DFT results

Crystal; Space group; System; Method; Remark; Result
amorphous oxide of In and Ga in the atomic ratio 3:1; -; "O atom (bonded to 3 In; 3.38 Å from the defect) at an O vacancy (charge +2; the missing O was bonded to 4 In; nearest metals In at 2.4 Å, In at 2.5 Å, In at 2.6 Å, In at 3.1 Å and In at 3.2 Å)"; r2SCAN meta-GGA; "not checked against measurements; a learned potential made the glass; includes a lasting rearrangement of the glass; without the cell's charged background, about 0.2 eV higher per unit of positive charge; with the core hole its sign may differ"; "initial-state ΔBE(O 1s) vs. the O mean in the defect-free film -0.20 eV; O 1s BE shift (initial state only, same atom, defective minus pristine) 0.07 eV"
4H-SiC(0001):H (1 H per top Si); -; etch step (*C)3SiF + HF(g) → (*C)2SiF2 + *CH (HF breaking the Si-C back bond), 0.98 nm² cell; transition-state theory on RPBE//r²SCAN+rVV10; "r2SCAN+rVV10 missed its lab check on barriers; on the hexagonally stacked one of this polytype's two terraces"; "log10 of the reaction rate per free site in s⁻¹ from the gas phase at 1 Torr and 25 °C -44.7; log10 of the reaction rate per free site in s⁻¹ from the gas phase at 1 Torr and 250 °C -24.5; log10 of the reaction rate per free site in s⁻¹ from the gas phase at 1 Torr and 600 °C -13.6"
amorphous InGaZnO4 (cooled at 270 K/ps); -; "O atom (neighbours Ga at 1.86 Å (which has 4 O), In at 2.08 Å (5 O), Zn at 2.24 Å (6 O), In at 2.30 Å (4 O); 3.53 Å from the defect) at an O vacancy holding one H (charge -1; as H on metal; the missing O was bonded to 2 In, 1 Ga and 1 Zn; nearest metals In at 1.9 Å, Ga at 1.9 Å, Zn at 2.0 Å, In at 2.7 Å and Ga at 3.6 Å)"; r2SCAN meta-GGA; "such values missed their lab check; a learned potential made the glass; it may ionize in a larger cell; metals trap two of the electrons, and in HSE06 such forms are almost never as stable as charge +1"; "C_Q(¹⁷O) -3.05 MHz; asymmetry η_Q of the quadrupole coupling tensor 0.34"
glassy SiO2 of low density; -; reaction Si-O + HF → Si-F + H-O of one molecule with one Si-O bond, at one 1.62 Å bond picked as typical, with the attacked Si bonded to 4 O, and the leaving O to 2 Si at an angle of 129° to the bond, in the product; r²SCAN+rVV10; the glass is a bond-switching model; "q_Bader(attacked Si) 3.27 e; QTAIM charge of the leaving O atom -1.46 e; atoms-in-molecules (AIM) net charge of the molecule's fluorine -0.85 e; net Bader charge on the transferring H 0.67 e"
otherwise unpassivated Si(001)-(2×1); -; reaction Br* + H* → HBr(g) (recombinative desorption) at the two atoms of one dimer (Ge-Br and Ge-H), 2.36 nm² cell; rev-vdW-DF2//r²SCAN+rVV10; not checked against measurements; "reaction energy to the separated products 1.84 eV; pre-desorption reaction energy (to adsorbed products) 1.46 eV; desorption energy of the gaseous product 0.37 eV"
reconstructed hydroxylated hexagonal La2O3(0001) (OH-terminated) with 2.5 OH/nm² replaced by Cl; -; 1.20 nm² cell; r²SCAN+rVV10; -; "Bader charge state (average net charge) of newly added Cl attached to 3 La -0.78 e; mean bonded Cl-La interatomic distance, added Cl attached to 3 La 3.059 Å"
an isolated pair of neutral Li and Zr atoms; -; lowest electronic state found, head-on collision, by centre-of-mass energy; scalar-relativistic LDA; not checked against measurements; "turning-point distance for a collision energy of 1 eV 1.735 Å; turning-point distance for a collision energy of 3 eV 1.489 Å; turning-point distance for a collision energy of 10 eV 1.228 Å; turning-point distance for a collision energy of 30 eV 0.987 Å; turning-point distance for a collision energy of 100 eV 0.714 Å; turning-point distance for a collision energy of 300 eV 0.4991 Å"
reaction [Co(H2O)6]²⁺ + CH4N2S ⇌ [Co(CH4N2S)(H2O)5]²⁺ + H2O in aqueous solution; -; ligand, in any protonation state: thiourea; ωB97M-V/SMD//B3LYP-D4 with no outer waters; "this method missed its lab check; the method's mean absolute error on like measurements is 8.1 log units"; "log10 of the complex formation constant at 25 °C 0.0; Δ_rG⦵(25 °C) -0.2 kJ/mol"
wurtzite ZnO; P63mc; Cu on Zn's site next to Li on Zn's site, in its lowest form at each charge; HSE06 hybrid DFT; not checked against measurements; "relaxation volume for q = -1, E_F at the VBM -3.5 Å³; relaxation volume at charge -1, Fermi level at the bottom of the conduction band -6.0 Å³; slope of defect formation energy vs. (001) biaxial tensile strain, charge state -1, Fermi level at VBM 25 meV/%; strain derivative of the defect formation energy for uniaxial stress along [100] (tensile strain positive), charge state -1, E_F at the VBM, minimum over defect orientations 5 meV/%; max. dE_f/dε over orientations (uniaxial stress ∥ [100], tensile ε > 0, q = -1, E_F = E_VBM) 8 meV/%"
reaction Ru(cymene)(tmm)* → Ru(cyclo[C(C(CH3)2)CHCHC(CH3)CHCH])(tmm)* + H* on Ru(0001); -; cymene: p-cymene, tmm: trimethylenemethane; optB88-vdW//rev-vdW-DF2; this method puts whole depositions too far uphill; surface reaction energy ΔE, each adsorbate in its own cell -2.89 eV
monoclinic ZrO2 of space group P21/c with a cation-site Ce fraction of 6.25%, dopants filling adjacent cation planes in sequence normal to the polar phase's b axis; -; stress-free, Zr30Ce2O64 cell; HSE06 on r²SCAN+rVV10 geometries; not checked against measurements; "highest occupied level relative to that of the polar Pca2_1 phase, aligned at the anions -0.02 eV; ΔE_C relative to the polar Pca21 phase (aligned at the anions) 0.06 eV"
Ni_Co in FM Co(0001) (site depth 4.0 Å); -; -; r²SCAN+rVV10 on rescaled rev-vdW-DF2 geometries; the same calculation in rev-vdW-DF2 missed its lab check on pure metals; substitution energy (Ni taken from ferromagnetic solid Ni, Co returned to ferromagnetic solid Co) -0.03 eV
amorphous ZrO2 between TiN(001) electrodes with 5.2 more O per nm²; -; model's 22 O atoms bonded to two Zr and one Ti in the amorphous ZrO2 in a stack; PBEsol on r²SCAN geometries; "atoms' shifts narrowly missed their lab check; one small model of the interface; the shift's zero is unsure by a few tenths of an eV"; "average O 1s binding energy shift without final-state screening, with zero at the mean line in amorphous ZrO2 at a distance of 3 to 5.5 Å from the metal 0.26 eV; min. initial-state O 1s BE shift vs. the mean BE in a-ZrO2, 3–5.5 Å from the metal 0.01 eV; maximum initial-state ΔE_B(O 1s) relative to the mean E_B at 3–5.5 Å from the metal in amorphous ZrO2 0.45 eV"
reaction TiCl3(O2CH)(g) + e⁻ → TiCl2(O2CH)(g) + Cl⁻(g); -; -; B2GP-PLYP-D3(BJ)//ωB97X-D3(BJ); not checked against measurements; E_th (thermochemical, 0 K) -0.12 eV
Si dangling bond with two Si and one O back bonds near the interface of Si(001) with a HfO2/SiO2 stack; -; 0.5 Å into the Si from interface 4, the lower (001) face of Si against SiO2, total charge +1, reaction: Si-H + H in a bond of the channel → bare Si + H2; HISS; "one path at one site in one model; the same calculation in HSE06 missed its lab check"; "forward activation energy 1.40 eV; energy of the transition state relative to the final state 0.93 eV; reaction energy (negative = exothermic) 0.47 eV"
a-HfO2 slab with 6.7 surface OH per nm²; -; "reaction O-H* + HfCl4 → O-HfCl3* + HCl at a full inhibitor layer of (dimethylamino)trimethylsilane (bound by SiMe3(NMe2) + H* → SiC3H9* + C2H7N; 2.5 per nm²), 1.19 nm² cell"; ωB97M-V//r²SCAN+rVV10; "not checked against measurements; one patch of a glass that a learned potential made"; "transition-state level, with the zero of energy at the separated reactants -0.50 eV; surface reaction barrier starting from the adsorbed state 1.08 eV; inhibitor-induced shift in transition-state energy (inhibited minus uninhibited surface, each at its best site) 1.10 eV; final-state energy with products adsorbed, relative to reactants at infinite separation -0.75 eV; overall reaction energy, separated reactants to separated products -0.60 eV"
OH adsorbed on amorphous Al2O3 with 7.2 F per nm²; -; coverage 0.90 per nm², intact; r²SCAN+rVV10; "one small patch, and a learned potential made the glass; the surface is metastable, as it has a lower form"; "shortest interfacial O-Al bond, adsorbate O to substrate Al 1.83 Å; shortest O-H···F hydrogen bond length, from adsorbate H to acceptor F 1.71 Å; largest adsorption-induced change in O-H bond length 0.005 Å"
zincblende gallium monoarsenide; F-43m; erbium substituting for gallium, neutral, 1e20 defects/cm³, 300 K, relaxation-time approximation; PBEsol (partly with r²SCAN force constants) + T-matrix and Boltzmann transport; "the same calculation in r2SCAN missed its lab check; from a small supercell, whose images affect the defect strongly"; "phonon frequency at 50% cumulative lattice thermal conductivity 2.0 THz; phonon mean free path at 50% cumulative thermal conductivity 81 nm"
Al(CH3)Cl/Rh(211); -; -; rev-vdW-DF2; "this method missed its lab check; some starts fell apart, so it may be short-lived"; formation energy taking Al(s), CH4(g), HCl(g) and H2(g) as the reference states -3.10 eV
β-trisilicon tetranitride; -; gold substituting for silicon, charge 0, spin 1/2, about C1 symmetry, nucleus: Si with 4 N at 1.69 to 1.74 Å, 1.69 Å from the atom with the most spin, the lower in isotropic coupling's size of 2 such; HSE06 hybrid DFT; "the ground state is unsure; the isotropic part lacks core polarization"; "eigenvalue of A(²⁹Si) closest to zero 8.47 MHz; intermediate-magnitude principal value of the ²⁹Si hyperfine tensor 12.9 MHz; largest-magnitude principal component of A(²⁹Si) 13.4 MHz"
HF-induced splitting of Si(NH2)3-N(CH3)SiH3 (SiCN model cluster) at its Si–N bond with H3O⁺ as co-reactant under aqueous conditions; -; 3 further explicit waters, etchant at 1 mol/L, its parts already together, an alternative to the lowest path found, associative path; ωB97M-V/C-PCM//B3LYP-D4; "this method missed its lab check; ωB97M-V's Si-N barriers are far below those from measured etch rates"; activation free energy at 25 °C (largest rise from the reactants or any earlier minimum) 47.1 kJ/mol
rocksalt magnesium monoxide; -; cobalt substituting for magnesium, with the pure elements as reservoirs; r²SCAN with HSE06 band edges; not checked against measurements; "formation energy with the Fermi level at midgap 3.74 eV; preferred defect charge q with the electron chemical potential at mid-gap 0.00 e"
2,2,6,6-tetramethyl-3,5-heptanedione (enol) adsorbed on Si(100)-(2×1), with one OH and one H on each dimer, and every OH on the same side of the row; -; coverage 0.42 per nm², intact; RPBE-D3//r²SCAN+rVV10; not checked against measurements; ΔE_ads (negative means binding) -0.73 eV
gas-phase oxidative addition RhCp(CO) + H2O → RhHCp(OH)(CO); -; -; transition-state theory with Eckart tunneling on CCSD(T)//ωB97X-D3(BJ); "the same calculation in ωB97M-V missed its lab check on rates; may be far slower at low pressure; its basis overbinds saddles with such heavy atoms, so the barrier is probably too low"; "log10 k at 100 °C (high-pressure limit, k in cm³ molecule⁻¹ s⁻¹) -15.1; log10 k at 200 °C (high-pressure limit, k in cm³ molecule⁻¹ s⁻¹) -14.9; log10 k at 300 °C (high-pressure limit, k in cm³ molecule⁻¹ s⁻¹) -14.7; log10 k at 400 °C (high-pressure limit, k in cm³ molecule⁻¹ s⁻¹) -14.5"